Simulation summary

Al1 Sc1 Sn1 in Cmcm was studied in r²SCAN-L, where its formation enthalpy equals -0.39 eV per atom.
Pb2 S3 Sn2 Te1 in Pmmm was studied in r2SCAN, where its calculated bandgap equals 0.00 eV.